Crystal & Symmetry & Case & Functional & Calculated smallest valence-to-conduction band gap at the same k-point [eV] \\
\hline
KHf$_{2}$N$_{3}$ & P$\bar{3}$m1, no. 164 & - & GW (G0W0@PBE) & 3.348 \\
Pb$_{2}$Hg$_{2}$Zn$_{3}$Te$_{7}$ & R3m, no. 160 & - & PBEsol0+SOC & 1.591 \\
YAgOS & R$\bar{3}$m, no. 166 & on the lattice of YAgOSe & GW (G0W0@HSE06) & 2.119 \\
BiSbTe$_{5}$ & Cm, no. 8 & -2% uniaxial strain along [010] & optB88-vdW & 0.548 \\